Calculated properties

Bi1 K2 Mg2 Sb1 (P4mm, #99) by PBE+D3(BJ) => formation energy from the elements -0.58 eV/atom
Au1 Bi1 Nb2 O6 (Pmm2, #25) by MACE-MPA-0 (machine-learned potential) (remark: doubtful: it relaxed to a cell whose proportions differ from the given one's by over 8%) => formation energy from the elements -1.90 eV/atom